## Rh2Pt in I4/mmm, no. 139
MACE-MPA-0 (machine-learned potential) results
shear modulus (Hill average): 117.5 GPa
Young's modulus (Hill average): 308.0 GPa
elastic constant C11: 449.3 GPa
elastic constant C12: 151.6 GPa
elastic constant C13: 216.6 GPa
elastic constant C33: 377.6 GPa

## Fe2Al in P-3m1, no. 164
MEAM (force field) results
shear modulus (Hill average): 58.61 GPa
Young's modulus (Hill average): 153.7 GPa
elastic constant C11: 232.4 GPa
elastic constant C12: 74.74 GPa
elastic constant C13: 76.38 GPa
elastic constant C33: 308.4 GPa